DFT results

Pd7Cu (Fm-3m), neutral Pd vacancy (next to 12 Pd), 32-atom cell, Pd-rich | PBEsol | energy of formation 1.41 eV
In2AgNb (#123), neutral vacant silver site, pure-element reservoirs, 32-atom supercell | MACE-MPA-0 (machine-learned potential) | energy of formation 0.60 eV
Ca2Cu3NiAs4 (P-4m2) | r2SCAN+SOC | mean density of states in a window of roughly ±0.4 eV centred on EF 0.383 states/eV per atom
Mg4PtCu (I422) | r2SCAN | atomic volume 18.1 Å³/atom